First-principles data

PBEsol, harmonic gives half-Heusler ZrIrSb (element: Sb) a root-mean-square displacement of Sb along one axis at 298 K by PBEsol of 0.062 Å.

PBEsol, harmonic gives tetragonal Li2CuBSb2 in P-4m2 (element: Sb) a root-mean-square displacement of Sb along one axis at 298 K by PBEsol of 0.079 Å.

PBEsol, harmonic gives tetragonal HfSb2 (hafnium diantimonide) in I4/mcm (element: Sb) a root-mean-square displacement of Sb along one axis at 298 K by PBEsol of 0.080 Å.

PBEsol, harmonic predicts that orthorhombic IrSbS in Pca2_1 (element: Sb) has a root-mean-square displacement of Sb along one axis at 298 K by PBEsol of 0.058 Å.

PBEsol, harmonic predicts that cubic Li2CuSb in F-43m (element: Sb) has a root-mean-square displacement of Sb along one axis at 298 K by PBEsol of 0.094 Å.